Computed values

formula & space group & system & functional & remark & result \\
\hline
trigonal K2RhF6 (10-10) surface & #164 & 4.9 Å film & DFT-PBEsol & - & avg. NN distance rNN 2.090 Å; separation of the film's two opposite outermost atomic planes 3.099 Å; shortest interatomic contact 1.901 Å \\
trigonal HfMoC (11-20) surface & #156 & 6.3 Å film & DFT-PBE & - & avg. NN distance rNN 2.095 Å; separation of the film's two opposite outermost atomic planes 4.730 Å; shortest interatomic contact 1.985 Å \\
hexagonal La2Sn (10-10) surface & #194 & 4.9 Å film & DFT-PBE & - & avg. NN distance rNN 3.264 Å; separation of the film's two opposite outermost atomic planes 3.612 Å; shortest interatomic contact 3.160 Å \\
tetragonal YSc2InN4 (100) surface & #119 & 11.5 Å film & DFT-PBEsol & - & avg. NN distance rNN 2.216 Å; separation of the film's two opposite outermost atomic planes 9.396 Å; shortest interatomic contact 2.158 Å \\
orthorhombic In3PAs2 (010) surface & #44 & 12.7 Å film & DFT (LDA) & - & avg. NN distance rNN 2.542 Å; separation of the film's two opposite outermost atomic planes 11.05 Å; shortest interatomic contact 2.496 Å \\
hexagonal MoRu (11-20) surface & #187 & 6.9 Å film & DFT-PBE & - & avg. NN distance rNN 2.604 Å; separation of the film's two opposite outermost atomic planes 5.335 Å; shortest interatomic contact 2.575 Å \\
ZrTe2 & P-3m1 & sheet, 1 layer & PBE+D3(BJ) & - & avg. NN distance rNN 2.892 Å; thickness between the outermost atoms 3.669 Å; lattice parameter a 3.873 Å \\
wurtzite ZnSe (10-10) surface & - & 14.0 Å film & DFT-PBE & - & avg. NN distance rNN 2.439 Å; separation of the film's two opposite outermost atomic planes 12.09 Å; shortest interatomic contact 2.353 Å \\
NiAs-type SnCu & P63/mmc & (10-10) surface, 14.3 Å film & DFT-PBEsol & - & avg. NN distance rNN 2.567 Å; separation of the film's two opposite outermost atomic planes 12.69 Å; shortest interatomic contact 2.473 Å \\
LaTi2TaO8 & I-4m2 & (100) surface, 7.1 Å film & DFT-PBE & - & avg. NN distance rNN 1.878 Å; separation of the film's two opposite outermost atomic planes 6.170 Å; shortest interatomic contact 1.722 Å \\
tetragonal Fe2CoNi (100) surface & #139 & 5.5 Å film & DFT-PBE & - & avg. NN distance rNN 2.475 Å; separation of the film's two opposite outermost atomic planes 3.598 Å; shortest interatomic contact 2.472 Å \\
monoclinic FeNi2Br6 & #12 & freestanding sheet, 2 layers & rev-vdW-DF2 & - & avg. NN distance rNN 2.545 Å; thickness between the outermost atoms 9.135 Å; average spacing between neighboring layers 6.149 Å \\
orthorhombic TiMoSi2 (100) surface & #31 & 4.0 Å film & DFT-PBE & - & avg. NN distance rNN 2.513 Å; separation of the film's two opposite outermost atomic planes 2.302 Å; shortest interatomic contact 2.506 Å \\
trigonal FeNiTe2 (11-20) surface & #164 & 3.9 Å film & DFT-PBEsol & doubtful & avg. NN distance rNN 2.476 Å; separation of the film's two opposite outermost atomic planes 2.562 Å; shortest interatomic contact 2.467 Å \\
orthorhombic IrNi2Au (110) surface & #47 & 4.3 Å film & DFT-PBE & - & avg. NN distance rNN 2.547 Å; separation of the film's two opposite outermost atomic planes 2.466 Å; shortest interatomic contact 2.501 Å \\
tetragonal Cd5Se4Te (100) surface & #119 & 4.5 Å film & DFT-PBE & - & avg. NN distance rNN 2.626 Å; separation of the film's two opposite outermost atomic planes 3.242 Å; shortest interatomic contact 2.601 Å \\
rhombohedral MgInAlO4 (11-20) surface & #160 & 6.6 Å film & DFT-PBEsol & - & avg. NN distance rNN 1.907 Å; separation of the film's two opposite outermost atomic planes 5.256 Å; shortest interatomic contact 1.778 Å \\
rhombohedral CuCrS2 (11-20) surface & #160 & 6.9 Å film & DFT-PBEsol & - & avg. NN distance rNN 2.227 Å; separation of the film's two opposite outermost atomic planes 5.452 Å; shortest interatomic contact 2.173 Å \\
orthorhombic PtSi (001) surface & #62 & 6.0 Å film & DFT-PBE & - & avg. NN distance rNN 2.429 Å; separation of the film's two opposite outermost atomic planes 4.954 Å; shortest interatomic contact 2.407 Å \\
hexagonal NbO2 & #194 & freestanding sheet, 3 layers & PBE+D3(BJ) & - & avg. NN distance rNN 2.076 Å; thickness between the outermost atoms 11.92 Å; average spacing between neighboring layers 4.784 Å \\
GaCCl & P-3m1 & sheet, 2 layers & rev-vdW-DF2 & - & avg. NN distance rNN 2.015 Å; thickness between the outermost atoms 16.47 Å; average spacing between neighboring layers 9.779 Å \\
TaNb2N3 & Amm2 & (010) surface, 4.4 Å film & DFT-PBE & - & avg. NN distance rNN 2.115 Å; separation of the film's two opposite outermost atomic planes 2.801 Å; shortest interatomic contact 2.060 Å \\
hexagonal YGa2 (11-20) surface & #191 & 8.5 Å film & DFT-PBE & - & avg. NN distance rNN 2.718 Å; separation of the film's two opposite outermost atomic planes 6.854 Å; shortest interatomic contact 2.482 Å \\
rhombohedral In4NP3 (11-20) surface & #160 & 8.1 Å film & DFT-PBE & - & avg. NN distance rNN 2.395 Å; separation of the film's two opposite outermost atomic planes 6.916 Å; shortest interatomic contact 2.102 Å \\